Compound  Space group  System  Theory  Remark  Result  observed
Nb11ReAl4  Immm  short dopant–dopant distance  SOGGA11  -  density of states within about 0.4 eV of the Fermi level 1.107 states/eV per atom  -
Nb5Mo  C2/m  -  WC  -  density of states within about 0.4 eV of the Fermi level 1.182 states/eV per atom  -
Sr8Te5Se  C2/m  -  r2SCAN  -  density of states within about 0.4 eV of the Fermi level 0.236 states/eV per atom; energy of mixing from Sr4Te3 and Sr4Se3 in the R-3m structure 8.205 meV/atom  -
YWC2  Pnma  carbon-site sulfur (SC) (next to 2 W), 1 out of 16  BEEF-vdW  -  density of states within about 0.4 eV of the Fermi level 0.317 states/eV per atom  -
Ag2Cu3In  P3m1  neutral missing copper atom (VCu) (site 3 of 6), 48 atoms/cell  PBEsol  -  density of states within about 0.4 eV of the Fermi level 0.316 states/eV per atom  -
In6Al2N5P3  Cm  neutral native nitrogen interstitial (N_i), 32 atoms/cell  LDA  -  density of states within about 0.4 eV of the Fermi level 0.135 states/eV per atom  -
TaSi7C8  Cm  neutral tantalum-on-silicon antisite defect (TaSi) (site 7 of 7), 32 atoms/cell  r2SCAN  -  density of states within about 0.4 eV of the Fermi level 0.217 states/eV per atom  -
LaYPS  R3m  neutral missing sulfur atom (VS), 52 atoms/cell  HSE06  -  density of states within about 0.4 eV of the Fermi level 0.291 states/eV per atom  -
Ti2Mo4Si5  C2/c  neutral Ti-on-Si antisite (next to 4 Mo, 2 Si and 4 Ti), 44-atom cell  r2SCAN  -  density of states within about 0.4 eV of the Fermi level 0.589 states/eV per atom  -
IrAg2Zn5  C2/m  -  OFR2  -  density of states within about 0.4 eV of the Fermi level 0.289 states/eV per atom  -
L12 CrPt3  Pm-3m  Ge substituting for Pt, 16.7% Ge  AM05  -  density of states within about 0.4 eV of the Fermi level 0.813 states/eV per atom; spin polarisation near the Fermi level 43.62 %; net spin moment of the cell 6.553 μB; largest spin moment on one atom 2.972 μB  -
tungsten (W)  Im-3m  -  r2SCAN  doubtful  density of states within about 0.4 eV of the Fermi level 0.516 states/eV per atom  -
dicobalt germanide (Co2Ge)  P4/nmm  neutral germanium-on-cobalt antisite defect (GeCo) (9-fold site), 24 atoms/cell  HSE06  -  density of states within about 0.4 eV of the Fermi level 0.227 states/eV per atom; spin polarisation near the Fermi level 16.11 %; net spin moment of the cell 22.71 μB; largest spin moment on one atom 1.825 μB  -
SrPd4Si  Pmma  -  r2SCAN  -  density of states within about 0.4 eV of the Fermi level 0.325 states/eV per atom  -
Au5Ag2Zn5  C2/m  -  PBEsol  -  density of states within about 0.4 eV of the Fermi level 0.282 states/eV per atom  -
Co6AlSi  P4/mmm  -  HSE06  doubtful: the cells may be in different spin or electronic states, so their differences needn't come from the stated change  density of states within about 0.4 eV of the Fermi level 0.331 states/eV per atom; spin polarisation near the Fermi level -25.31 %; largest spin moment on one atom 2.191 μB  -
Hf3Te2  I4/mmm  Sn substituting for Hf (10-fold site), 1 in 15  HSEsol  -  density of states within about 0.4 eV of the Fermi level 0.374 states/eV per atom  -
Ta2Si  I4/mcm  Ag substituting for Si, 1 in 8  PBEsol  -  density of states within about 0.4 eV of the Fermi level 0.603 states/eV per atom  -
MgZr4InC2  P-6m2  -  LDA  -  density of states within about 0.4 eV of the Fermi level 0.556 states/eV per atom  -
LaAuIn5  P4/mmm  neutral lanthanum-on-gold antisite defect (LaAu), 28 atoms/cell  HSE06  -  density of states within about 0.4 eV of the Fermi level 0.429 states/eV per atom  -
awaruite (Ni3Fe)  -  -  HSE12s  doubtful: the run may have ended in a false, metastable or unconverged electronic or spin state  density of states within about 0.4 eV of the Fermi level 0.174 states/eV per atom; spin polarisation near the Fermi level 27.02 %; largest spin moment on one atom 3.673 μB  ordered moment = 3 μB (for Fe, ordered alloy, approximate value, neutron scattering)
Sr2PtNiO6  R-3  -  PBEsol  -  density of states within about 0.4 eV of the Fermi level 0.657 states/eV per atom  -
CaFe2Ni3  P6/mmm  neutral native calcium interstitial (Ca_i), 36 atoms/cell  PBEsol  -  density of states within about 0.4 eV of the Fermi level 0.820 states/eV per atom; spin polarisation near the Fermi level -55.61 %; net spin moment of the cell 40.46 μB; largest spin moment on one atom 2.687 μB  -
Si7C5  Pm  neutral lithium interstitial (Li_i), 24 atoms/cell  HSE06  -  density of states within about 0.4 eV of the Fermi level 0.104 states/eV per atom  -
Pt2CuZn  R-3m  neutral Zn vacancy, 36-atom cell  PBEsol  doubtful: it relaxed to a cell whose proportions differ from the given one's by over 8%  density of states within about 0.4 eV of the Fermi level 0.469 states/eV per atom  -
ScFeCo2C  P4/mmm  Ni substituting for Co, 1 in 12  LDA  -  density of states within about 0.4 eV of the Fermi level 0.770 states/eV per atom; spin polarisation near the Fermi level -20.55 %; net spin moment of the cell 4.455 μB; largest spin moment on one atom 0.454 μB  -
NiAl2O4  I41/amd  Ta substituting for Al, 1 in 8  r2SCAN  -  density of states within about 0.4 eV of the Fermi level 0.126 states/eV per atom; spin polarisation near the Fermi level -99.33 %; net spin moment of the cell 6 μB; largest spin moment on one atom 1.557 μB  -
SrPtIn4  Cmcm  -  HSE06  -  density of states within about 0.4 eV of the Fermi level 0.323 states/eV per atom  -
Ca4MgAg  P4/mmm  In substituting for Mg, 25% In  GAM  -  density of states within about 0.4 eV of the Fermi level 0.850 states/eV per atom  -
ZrAuZn4  P6/mmm  neutral zinc-on-zirconium antisite defect (ZnZr), 36 atoms/cell  HSE06  -  density of states within about 0.4 eV of the Fermi level 0.288 states/eV per atom  -
Ba2RuZnN  P4/mmm  nitrogen-site fluorine (FN), 1 out of 6  HISS  -  density of states within about 0.4 eV of the Fermi level 0.439 states/eV per atom  -
Ca2AgCu3Sn4  C222  -  vdW-DF  -  density of states within about 0.4 eV of the Fermi level 0.390 states/eV per atom  -